Computed values

Task: estimate the GGA-PBEsol result for monoclinic Bi3AsSeTe5 [Cm, #8].
Answer: computed Eg^dir 0.197 eV

Measurements on CuGaSe2 (chalcopyrite, I-42d) at ambient pressure find a = 5.618, c = 11.01 Å (298 K) and a density of 5.57 g/cm³ (298 K).
Q: What does GGA-PBE give for chalcopyrite CuGaSe2 [I-42d] (at 4 GPa)?
A: The a is 5.564 Å, the c-axis length is 11.04 Å, the ρ is 5.658 g/cc, the average nearest-neighbor distance is 2.392 Å, the shortest Ga nearest-neighbour distance is 2.426 Å and the longest Ga–neighbour distance in the first coordination sphere is 2.426 Å.

Q: What does GGA-PBEsol give for monoclinic MoVNbO8 [Cm, #8] (+1% axial strain in the [001] direction)?
A: The hole effective mass mh* harmonically averaged over directions is 2.129 m_0, the energy difference ΔE with respect to the unstrained lattice is 0.273 meV/atom and the uniaxial normal stress (compression negative) is 1.087 GPa.

Q: What does GGA-PBEsol give for tetragonal In4La3Ge [I4/mcm, #140]?
A: The volume per atom is 27.3 Å^3/atom.